Calculations on orthorhombic HfTiN (#65) with PBEsol yield a V/N of 13.5 Å3/atom.
Calculations on substitutional sulfur on the nitrogen site (SN) in rhombohedral Ti4C3N (#166) (1 in every 4 substituted) with MACE-MPA-0 (machine-learned potential) yield a substitution energy E_sub of 1.82 eV.
With LDA, we obtain for the (100) face of tetragonal SnPb2Ge3 (#119) (6.7 Å slab) (remark: doubtful: it includes the strain energy of another functional's geometry) a surface energy σ of 0.74 J m-2.
Calculations on the (11-20) face of trigonal LaYO3 (lanthanum yttrium oxide) (#156) (7.6 Å slab) with MACE-MPA-0+D3(BJ) (machine-learned potential) yield a surface energy σ of 1.40 J m-2.
With EAM (force field), we obtain for the (001) face of orthorhombic Ni2Cu3 (#71) (12.7 Å slab) a surface energy σ of 2.91 J m-2.
Calculations on rhombohedral SnPbSi2S6 (#146) with SCAN (remark: doubtful: it includes the strain energy of another functional's geometry) yield a ΔE_mix vs. R3c PbSiS3 and R3c SnSiS3 of 0.347 meV per atom.
Calculations on monoclinic Cd5HgS6 (#6) with SCAN yield a V/N of 25.3 Å3/atom.
Calculations on the (010) surface of TcO2 (P21/c) (4.8 Å film) with r2SCAN (remark: doubtful: it includes the strain energy of another functional's geometry) yield a surface energy σ of 1.78 J m-2.
Calculations on orthorhombic Ni3PtPd2Au2 (#42) with PBE yield a V/N of 14.6 Å3/atom.
Calculations on the (111) face of antifluorite potassium hexabromoplatinate (6.1 Å slab) with PBE yield a surface energy σ of 0.05 J m-2.
With PBEsol, we obtain for a neutral indium interstitial (In_i) in cubic Na3AgIn2 (#227) (24 atoms/cell) a N(E) within ~0.4 eV of EF of 0.345 states/eV per atom.
Calculations on a (100)-oriented film of Al2Cu (t ≈ 9 Å, outermost Al atoms replaced with Ir) with PW91 yield a workfunction of 4.88 eV.
With rVV10, we obtain for Sn2Pb5GeTe2Se6 (Cm) (remark: doubtful: the cell and its end members may not have kept one structure) a ΔE_mix vs. Pm SnGe3TeSe3 and Pm SnPb3TeSe3 of 30.69 meV per atom.
Calculations on Lu3ScOs8 (P3m1) with PBE yield a N(E) within ~0.4 eV of EF of 0.925 states/eV per atom and a ΔE_mix vs. P63/mmc LuOs2 and P63/mmc ScOs2 of 0.941 meV per atom.
Calculations on the (11-20) face of trigonal dititanium carbide (#166) (7.7 Å slab) with PBE yield a mean nearest-neighbour distance of 2.063 Å, a film thickness t from the outermost nuclear positions of 6.124 Å and a shortest interatomic distance of 2.013 Å.
With PBEsol, we obtain for trigonal LiInTe2 (lithium indium telluride) (#156) a unit-cell parameter a of 4.505 Å, a lattice parameter c of 7.276 Å, a calculated density of 4.895 g/cm3, a mean nearest-neighbour distance of 2.710 Å and a shortest interatomic distance of 2.640 Å. Experiment gives LiInTe2 (tetragonal, I-42d) a density of 4.87 g/cm³.
Calculations on the (100) face of orthorhombic GeSiO4 (#65) (15.2 Å slab) with PBEsol+D3 yield an ionization potential of 7.97 eV.
Calculations on orthorhombic CdBi2O6 (#31) with r2SCAN yield a formation enthalpy of -0.89 eV per atom.
With r²SCAN+SOC, we obtain for a (110) film of ZrC (about 8 Å thick, with Nb for the outermost Zr) a workfunction of 4.20 eV.
Calculations on monoclinic GaAl2Sb2As (#8) with PBE (remark: doubtful) yield a theoretical widest DOS gap near the Fermi level EF of 0.418 eV and a theoretical E_LUMO − E_HOMO of 0.418 eV.
With PET-OMAD-S (machine-learned potential), we obtain for the (11-20) surface of B2CS (R3m) (7.2 Å film) a surface energy σ of 1.23 J m-2.
Calculations on neutral carbon on the aluminum site (CAl) in antiperovskite Ti3AlC (35 atoms per supercell, pure elements as reference) with PET-OMAD-S (machine-learned potential) yield an energy of formation of 2.53 eV.
With PBE, we obtain for neutral scandium on the copper site (ScCu) in CsCl-type ScCu (32-atom simulation cell, Cu-rich chemical potentials) an energy of formation of 2.26 eV.
Calculations on a (110)-oriented film of InP (indium phosphide) (thickness t ≈ 10 Å) with PBE+D4 yield a theoretical band gap of 1.09 eV.
Calculations on a neutral W vacancy in Rb2WCl6 (Fm-3m) (36-atom cell, from the pure elements) with PBE yield an energy of formation of 2.35 eV.
With PBE, we obtain for the (110) face of stishovite (silica) (8.9 Å slab) (remark: doubtful: it includes the strain energy of another functional's geometry) a surface energy σ of 1.19 J m-2. Measurements on SiO2 (amorphous) find a mean surface energy of 0.259 J/m² (296 K, surface enthalpy, dried precipitated silica gel, heat of solution calorimetry).
Calculations on trigonal Al6SbP2As3 (#157) with SCAN (remark: doubtful: it includes the strain energy of another functional's geometry) yield a ΔE_mix vs. P3m1 Al2PAs and P3m1 Al2SbAs of -4.116 meV per atom.
With PBEsol, we obtain for orthorhombic Ti3VO8 (#21) a unit-cell parameter a of 5.319 Å, a lattice parameter b of 9.463 Å, a lattice parameter c of 5.321 Å, a calculated density of 3.999 g/cm3, a mean nearest-neighbour distance of 1.914 Å and a mean interatomic distance between titanium and its 6 nearest neighbouring atoms of 1.948 Å.
With PW91, we obtain for the (11-20) face of trigonal MgZnTe2 (#156) (11.2 Å slab) an ionization potential of 5.59 eV.
With PET-OMat-S (machine-learned potential), we obtain for monoclinic PdTaNbS6 (#8) (remark: doubtful: it includes the strain energy of another functional's geometry) a formation enthalpy of -0.81 eV per atom.
With r2SCAN, we obtain for substitutional tantalum on the vanadium site (Ta_V) (next to 4 Si and 10 V) in tetragonal V3Si (trivanadium silicide) (#131) (16.7% Ta doping, +1.5% biaxial strain in the (001) plane) (remark: doubtful) a N(E) within ~0.4 eV of EF of 1.021 states/eV per atom.
Calculations on substitutional strontium on the calcium site (SrCa) in trigonal CaZn2Sb2 (#164) (1 in every 6 substituted) with PBE yield a substitution energy E_sub of -0.13 eV.